Simulation summary

PBEsol gives LiTaRhTl (F-43m) a V/N of 15.8 Å³ per atom.
MN12-SX predicts that Ba3BiO (Pm-3m) (-1% biaxial strain in the (111) plane) has a calculated bandgap energy of 0.00 eV.